PET-OMat-S (machine-learned potential) run on ZnCu2GeS3Te (Aem2) finished: ΔH_f = -0.36 eV/atom